formula & symmetry & measured & theory & remark & result \\
\hline
rhombohedral Ag1 Ba2 Cu1 & R3m & - & HSE06 & - & enthalpy of formation -0.15 eV/atom \\
trigonal F6 Li1 Pd1 Rb1 & P312 & - & GGA-PBEsol & doubtful & average electron effective mass 6.14 m0 \\
Sn3ZrSe8 & P-3m1 & - & LDA & doubtful: it includes the strain energy of another functional's geometry & enthalpy of formation -0.58 eV/atom \\
tetragonal Ga1 Ni2 Pd1 & P4/mmm & - & r²SCAN & - & enthalpy of formation -0.30 eV/atom \\
tetragonal Al1 Ca1 In5 & P4/mmm & - & GGA-PBEsol & without LO-TO splitting & highest optical phonon frequency at Γ 231 cm-1 \\
tetragonal Al1 Ga1 P2 & P$\bar{4}$m2 & - & GGA-PBEsol & - & volume 20.3 Å3/atom \\
zinc-blende SiGe & F-43m & Si0.5Ge0.5 (alloy, amorphous): optical gap = 1.45 eV (film, hydrogenated a-Si,Ge:H, about 50 at.% Ge, glow discharge, Tauc plot) & LDA & - & theoretical bandgap energy 0.50 eV \\
rhombohedral Ca4 H1 I1 N2 & R$\bar{3}$m & - & LDA & without LO-TO splitting & highest optical phonon frequency at Γ 744 cm-1 \\